Calculated properties

crystal & symmetry & case & functional & Seebeck coefficient at 300 K (doping 1e+18 per cm³) [μV/K] & Seebeck coefficient at 300 K (doping 1e+19 per cm³) [μV/K] & Seebeck coefficient at 300 K (doping 1e+20 per cm³) [μV/K] & Seebeck coefficient at 300 K (doping 1e+21 per cm³) [μV/K] \\
\hline
In$_{5}$S$_{5}$Br & #31 & electron carriers & r²SCAN+SOC & -531 & -334 & -149 & -20 \\